{"formula": "TaPt3Zn2", "sg": "P4/mmm", "xc": "DFT-PBEsol", "electronic DOS in a window of about ±0.2 eV centered on the Fermi energy [states/eV per atom]": 0.349, "Voigt–Reuss–Hill shear modulus [GPa]": 89.01, "Young's modulus E in the Hill approximation [GPa]": 234.8, "elastic stiffness constant C11 [GPa]": 378.4, "elastic stiffness constant C12 [GPa]": 114.6, "elastic stiffness constant C13 [GPa]": 174.8}
{"formula": "LaCuGa₂Al", "sg": "I4̄m2", "xc": "BEEF-vdW", "electronic DOS in a window of about ±0.2 eV centered on the Fermi energy [states/eV per atom]": 0.289}
{"formula": "LaNiZnAl", "sg": "R3m", "xc": "DFT-r2SCAN", "electronic DOS in a window of about ±0.2 eV centered on the Fermi energy [states/eV per atom]": 0.776, "mean Fermi speed [10⁵ m/s]": 3.197, "direction-averaged Drude plasma frequency [eV]": 3.915, "ħω_p,ab [eV]": 4.300, "Drude plasma frequency for light polarized along c [eV]": 3.002, "(ρλ)_avg over directions [10⁻¹⁶ Ω m²]": 14.52}
{"formula": "L12 zirconium trialuminide", "xc": "HISS+SOC", "remark": "doubtful: the k-mesh, or the interpolation on it, may be too coarse", "electronic DOS in a window of about ±0.2 eV centered on the Fermi energy [states/eV per atom]": 0.442, "mean Fermi speed [10⁵ m/s]": 7.447}
{"formula": "Ti₂Bi", "sg": "I4/mmm", "case": "+1% biaxial strain in the (100) plane", "xc": "TPSS", "electronic DOS in a window of about ±0.2 eV centered on the Fermi energy [states/eV per atom]": 1.215}
{"formula": "ZrVB4", "sg": "P6/mmm", "case": "on the lattice of TaVB4", "xc": "DFT-PBEsol", "electronic DOS in a window of about ±0.2 eV centered on the Fermi energy [states/eV per atom]": 0.284, "direction-averaged Drude plasma frequency [eV]": 5.965, "ħω_p,ab [eV]": 6.234, "Drude plasma frequency for light polarized along c [eV]": 5.386, "(ρλ)_avg over directions [10⁻¹⁶ Ω m²]": 8.772, "bulk resistivity × MFP, basal plane [10⁻¹⁶ Ω m²]": 8.015}
{"formula": "YAg2In4", "sg": "P4/mmm", "xc": "DFT-PBEsol", "electronic DOS in a window of about ±0.2 eV centered on the Fermi energy [states/eV per atom]": 0.392, "Voigt–Reuss–Hill shear modulus [GPa]": 32.53, "Young's modulus E in the Hill approximation [GPa]": 84.71, "elastic stiffness constant C11 [GPa]": 111.8, "elastic stiffness constant C12 [GPa]": 46.84, "elastic stiffness constant C13 [GPa]": 52.42}
{"formula": "InSnSb", "sg": "P3m1", "case": "+1.5% uniaxial strain along [0001]", "xc": "HSEsol+SOC", "electronic DOS in a window of about ±0.2 eV centered on the Fermi energy [states/eV per atom]": 0.299, "mean Fermi speed [10⁵ m/s]": 10.60, "uniaxial stress (+ tensile, − compressive) [GPa]": 0.556}
{"formula": "Y₃RuZn₂", "sg": "P4/mmm", "xc": "TPSS", "electronic DOS in a window of about ±0.2 eV centered on the Fermi energy [states/eV per atom]": 0.811}
{"formula": "AuAg₂Sn", "sg": "P3m1", "xc": "DFT-PBEsol", "electronic DOS in a window of about ±0.2 eV centered on the Fermi energy [states/eV per atom]": 0.305, "mean Fermi speed [10⁵ m/s]": 11.00, "elastic stiffness constant C11 [GPa]": 122.4, "elastic stiffness constant C12 [GPa]": 91.66, "elastic stiffness constant C13 [GPa]": 78.75, "elastic stiffness constant C33 [GPa]": 142.8}
{"formula": "BaCd4La", "sg": "F-43m", "xc": "DFT-r2SCAN", "electronic DOS in a window of about ±0.2 eV centered on the Fermi energy [states/eV per atom]": 0.681, "direction-averaged Drude plasma frequency [eV]": 3.890, "(ρλ)_avg over directions [10⁻¹⁶ Ω m²]": 17.47}
{"formula": "Mg₂ScSn", "sg": "P4/mmm", "case": "+1.2% biaxial strain in the (001) plane", "xc": "WC", "electronic DOS in a window of about ±0.2 eV centered on the Fermi energy [states/eV per atom]": 0.387, "mean Fermi speed [10⁵ m/s]": 6.271, "energy difference ΔE with respect to the unstrained lattice [meV per atom]": 2.726, "avg. in-plane stress (+ = tension) [GPa]": 1.661}
{"formula": "PdF₃ (palladium(II) hexafluoropalladate(IV))", "sg": "R3̄c", "xc": "DFT-PBEsol", "electronic DOS in a window of about ±0.2 eV centered on the Fermi energy [states/eV per atom]": 0.709}
{"formula": "W₆PtAl", "sg": "Pm3̄", "xc": "r2SCAN+SOC", "electronic DOS in a window of about ±0.2 eV centered on the Fermi energy [states/eV per atom]": 0.431}
{"formula": "CaZn₂GaAl", "sg": "Imm2", "xc": "rMS-RPBEl", "electronic DOS in a window of about ±0.2 eV centered on the Fermi energy [states/eV per atom]": 0.357}
{"formula": "Sc₃Ni₂Zn", "sg": "P4/mmm", "case": "+2.4% biaxial strain in the (100) plane, other dimensions held", "xc": "DFT-r2SCAN", "electronic DOS in a window of about ±0.2 eV centered on the Fermi energy [states/eV per atom]": 0.647, "energy difference ΔE with respect to the unstrained lattice [meV per atom]": 13.19, "avg. in-plane stress (+ = tension) [GPa]": 5.009}